substitutional P (Si site) at the (110) twin boundary of NiSi in the MnP structure, 1.47 solute atoms per nm²
functional: r2SCAN
remark: not checked against measurements
lowest segregation energy relative to the same kind of site in bulk NiSi (negative if bound): -0.10 eV